We ran LAK on r²SCAN geometries on an O atom (bonded to 1 In, 1 Ga and 2 Zn; 2.89 Å from the defect) at interstitial H (charge +1; as a hydroxyl; nearest metals In at 2.5 Å, Ga at 2.6 Å, Ga at 2.7 Å, Zn at 2.7 Å and In at 3.0 Å) in InGaZnO$_4$ (amorphous) (remark: such values missed their lab check; a learned potential made the glass) and found that its ¹⁷O quadrupole coupling constant (C_Q) is 1.72 MHz.